First-principles data

Within DFT (PBEsol), nitrogen at the oxygen position in anatase-type zirconia (1 in 20) is found to have a net magnetic moment of the simulation cell (spin only) of 1 μ_B and a maximum spin magnetic moment on a single atom of 0.581 μ_B.